Computed values

Within PBEsol, Au8Zn2Sn (C2/m, no. 12) is found to have a mean density of states in a window of roughly ±0.4 eV centred on EF of 0.268 states/eV per atom.

Ge3Sn5 (Fmm2, no. 42) was studied in AM05, where its mean density of states in a window of roughly ±0.4 eV centred on EF equals 0.099 states/eV per atom.

La2GaAl5 (Amm2, no. 38) was studied in optB88-vdW, where its mean density of states in a window of roughly ±0.4 eV centred on EF equals 0.348 states/eV per atom.

Within HSE12s, As_Ge in GeSi7 (R-3m, no. 166) (25% As doping, in-plane biaxial strain of +0.8%, (0001) orientation (pseudocubic {111})) is found to have a mean density of states in a window of roughly ±0.4 eV centred on EF of 0.374 states/eV per atom.